Computed values

* Ag₆MgZn₁₂ (space group R3̄m, rhombohedral): DFT-r2SCAN heat of formation -0.02 eV/atom
* AcIrO₆Sc (space group P312, trigonal): DFT-r2SCAN heat of formation -2.46 eV/atom
* IrPdSi (space group Pnma, orthorhombic): DFT-r2SCAN heat of formation -0.63 eV/atom
* Ca₂GaLaO (space group P4/mmm, tetragonal): DFT-r2SCAN heat of formation -1.54 eV/atom
* C₁₃H₁₈N₂OS (space group Cc, monoclinic): r2SCAN+rVV10 heat of formation -0.13 eV/atom
* Au₂BaInZn (space group I4̄m2, tetragonal): DFT-r2SCAN heat of formation -0.58 eV/atom
* Ag₄Mg₃Zn₂ (space group C2/m, monoclinic): DFT-r2SCAN heat of formation -0.12 eV/atom
* La4Pt2In (space group Pbam): DFT-r2SCAN heat of formation -0.86 eV/atom
* Ca₄N₈Nb₃Zr (space group R3̄m, rhombohedral): DFT-r2SCAN heat of formation -1.47 eV/atom
* CuF₁₂Sb₂ (space group P1̄, triclinic): r2SCAN+U+rVV10 heat of formation -2.36 eV/atom
* CGaTaZr (space group P6̄m2, hexagonal): DFT-r2SCAN heat of formation -0.71 eV/atom
* BaGePt₂Si (space group P4/nmm, tetragonal): DFT-r2SCAN heat of formation -0.84 eV/atom